Relaxed structures from a DFT study of a free-standing 1.95 nm thick (100) film of OsAl (Pm-3m); 13 atomic layers, both faces Al-terminated

They can include metastable forms, forms that only their symmetry keeps from distorting, and reference structures, such as a clean host or a free molecule. Many lattices were held, and may come from another functional.

A film (7 Al and 6 Os atoms), relaxed in PBEsol:
13
Lattice="2.9976 0 0 0 2.9976 0 0 0 33" pbc="T T F"
Al 0 0 7.696
Os 1.499 1.499 8.977
Al 0 0 10.533
Os 1.499 1.499 12.023
Al 0 0 13.508
Os 1.499 1.499 15.009
Al 0 0 16.5
Os 1.499 1.499 17.991
Al 0 0 19.492
Os 1.499 1.499 20.977
Al 0 0 22.467
Os 1.499 1.499 24.023
Al 0 0 25.304

A film (7 Al and 6 Os atoms), relaxed in r2SCAN:
13
Lattice="2.9976 0 0 0 2.9976 0 0 0 33" pbc="T T F"
Al 0 0 7.692
Os 1.499 1.499 8.95
Al 0 0 10.509
Os 1.499 1.499 12.008
Al 0 0 13.502
Os 1.499 1.499 15.006
Al 0 0 16.5
Os 1.499 1.499 17.994
Al 0 0 19.498
Os 1.499 1.499 20.992
Al 0 0 22.491
Os 1.499 1.499 24.05
Al 0 0 25.308
